We ran GGA-PBEsol on FeCoPt6 in #139 and found that its volume is 14.1 Å³ per atom.
We ran WC on RuCuAl3 in #107 and found that its density of states within about 0.2 eV of the Fermi level is 0.254 states/eV per atom.
We ran GGA-PBEsol on Na2CaHfTe4 in #10 ((010) biaxial strain, ε∥ = +2%, ε⊥ = 0) (remark: doubtful: the gap is so narrow that the bands may be crossed or inverted) and found that its calculated band gap is 0.14 eV.
When YCd2Ga2 in #139 is calculated with MS-PBEl, the density of states within about 0.2 eV of the Fermi level is 0.238 states/eV per atom.
We ran r²SCAN on Fe4Ni3Mn in #47 (remark: doubtful) and found that its bulk modulus is 164 GPa.
When WMoIr2Ni4 in #38 is calculated with r²SCAN, the lowest optical phonon at the zone centre (negative if imaginary) is 105.3 cm⁻¹.
We ran rev-vdW-DF2 on CO2 (carbon dioxide) in #136 and found that its onset of strong absorption (10 per μm) is 7.688 eV, its reflectance at 589 nm is 5.178 %, its refractive index at 589 nm is 1.589, its extinction coefficient at 589 nm is 0.000, its refractive index at 193 nm is 1.941 and its extinction coefficient at 193 nm is 0.000. When CO2 (solid, Pa-3) is measured, the refractive index is 1.41 (at 589 nm).
When SnSSe in Ima2 is calculated with r2SCAN+rVV10, the mean electron mass is 0.59 electron masses.
We ran BLYP on MgIn2GeN4 in #25 and found that its density of states within about 0.2 eV of the Fermi level is 0.052 states/eV per atom.
We ran PET-OMat-S (machine-learned potential) on InGa3AsSb3 in Amm2 and found that its volume is 29.9 Å³ per atom.
We ran r2SCAN+D3(BJ) on Ti2Cu3 in #129 ((001) plane strained biaxially by +3.6%) and found that its density of states within about 0.2 eV of the Fermi level is 0.349 states/eV per atom, its spin polarisation near the Fermi level is -6.84 %, its largest spin moment on one atom is 0.305 μB, its energy relative to the unstrained cell is 25.32 meV/atom and its mean in-plane stress, positive in tension is 8.283 GPa.
When BaBi2 in #63 is calculated with HSE, the energy of formation is -0.72 eV per atom.
When Mn3Pd in P-4m2 is calculated with GGA-PBEsol, the net moment is 0.00 μB per atom.
We ran MACE-MPA-0 (machine-learned potential) on Mg2TeO5 in #15 (remark: without LO-TO splitting) and found that its top optical phonon is 706 cm⁻¹.
When MoIr2Co in #38 is calculated with MACE-MPA-0 (machine-learned potential) (remark: without LO-TO splitting), the top optical phonon is 197 cm⁻¹.
We ran N12 on Y3CuSe6 in #2 and found that its volume is 24.2 Å³ per atom.
We ran PET-MAD-S 1.6 (machine-learned potential) on Ir4In3Pb3 in #10 and found that its shear modulus (Hill average) is 36.59 GPa, its Young's modulus (Hill average) is 98.56 GPa, its Poisson's ratio (Hill average) is 0.347, its longitudinal speed of sound in a polycrystal is 3.345 km/s, its transverse speed of sound in a polycrystal is 1.619 km/s and its elastic Debye temperature is 197.5 K.
We ran DFT-LDA on Hf2N2Se in P63/mmc and found that its mean electron mass is 0.42 electron masses.
We ran HSE on WAs in #109 (constrained to the WP lattice) and found that its calculated band gap is 0.00 eV.
We ran r²SCAN on Sr4Ni3Sb in #25 and found that its volume is 28.0 Å³ per atom.
When BS (boron monosulfide) in #164 is calculated with revM11, the calculated smallest direct gap is 9.249 eV and the median energy of the optical transitions is 13.48 eV.
We ran GAM on Rb5CuAs2 in #166 and found that its energy of formation is -0.11 eV per atom.
We ran GGA-PBEsol on AuNi4 in #71 and found that its energy of formation is 0.08 eV per atom.
When Ba2WInO6 in #225 is calculated with GGA-PBEsol, the volume is 14.0 Å³ per atom.
We ran r²SCAN on K2SBr3F3 in #42 and found that its energy of formation is -1.59 eV per atom.
We ran OFR2 on Ta5V2 in #166 and found that its volume is 16.5 Å³ per atom.
We ran r²SCAN on Mn2Pd2Ni3 in #12 and found that its density of states within about 0.2 eV of the Fermi level is 0.613 states/eV per atom, its spin polarisation near the Fermi level is -61.21 % and its largest spin moment on one atom is 3.905 μB.
We ran HSE on Co3N (tricobalt nitride) in #182 ((11-20) plane strained biaxially by -1%) and found that its density of states within about 0.2 eV of the Fermi level is 0.098 states/eV per atom, its spin polarisation near the Fermi level is 28.65 % and its largest spin moment on one atom is 1.470 μB.
When Hf4TiAl3 in #69 is calculated with optPBE-vdW, the density of states within about 0.2 eV of the Fermi level is 1.072 states/eV per atom.
When C2Cl4N3P in #63 (under an applied pressure of 6 GPa) is calculated with evGW0@PBEsol, the calculated smallest direct gap is 5.538 eV.
When InAl5As4P2 in #156 (under an applied pressure of 6 GPa) is calculated with HSE, the calculated band gap is 2.23 eV.
When Mo2ReSnS8 in Amm2 is calculated with rVV10, the density of states within about 0.4 eV of the Fermi level is 0.310 states/eV per atom and the energy relative to the Pmm2 order with 57% unlike pairs is -6.635 meV/atom.